Calculated properties

Bi2Cu5B4O14 (P-1)
functional: r²SCAN
hole effective density of states (Nv) at 300 K: 6.8e+20 per cm³
splitting between the top valence band and the next same-spin band: 0.05 eV
energy distance to the opposite-spin VBM: 0.01 eV

Pd5MgCa12 (Immm, no. 71)
functional: r²SCAN
per-atom electron population of the occupied Pd(4d) states: 9.7
band center ε_4d − EF of occupied Pd states: -2.91 eV

Ag3Sc3HfS8 (C2/m)
functional: r2SCAN shifted to the HSE06 gap
long-wavelength limit of the optical refractive index n∞: 2.63
ε∞: 6.93
RI at 589 nm: 2.88
birefringence Δn at long wavelengths: 0.107
double refraction for 589 nm light: 0.131
direct absorption onset at α = 1 μm⁻¹: 2.55 eV

Pd2AuBi (Fm-3m)
functional: r²SCAN
volume-specific absorption cross-section σ_abs/V of a small sphere in H₂O (400–700 nm): 15 μm²/μm³
volume-specific absorption cross-section σ_abs/V of a small sphere in H₂O (700–1350 nm): 7.0 μm²/μm³

Ga3Ag4MgBa2 (P-4m2, no. 115)
functional: r²SCAN
second-order elastic constant C11: 69.6 GPa
second-order elastic constant C12: 33.8 GPa
second-order elastic constant C13: 47.4 GPa
second-order elastic constant C33: 50.9 GPa
second-order elastic constant C44: 20.8 GPa
second-order elastic constant C66: 4.3 GPa

Rh3BaB2 (P6/mmm, no. 191)
functional: r²SCAN
principal component of the electric field gradient at the barium site: 29.9 ×10²¹ V/m²
asymmetry parameter of the electric field gradient at Ba: 0.00
magnitude of the Ba quadrupole coupling constant: 171 MHz
highest Ba NQR frequency: 85.3 MHz
principal component of the electric field gradient at the rhodium site: -1.44 ×10²¹ V/m²
asymmetry parameter of the electric field gradient at Rh: 0.83

Ga2Rh5Ge (Pbam, no. 55)
functional: r²SCAN
energy width ΔE of the hyperbolic window: 0.00 eV
avg. Im ε_inter for λ from 800 to 2500 nm: 47

HoSmLi2Te4 (P2/m, no. 10)
functional: r2SCAN+rVV10
formation energy from the elements: -1.52 eV per atom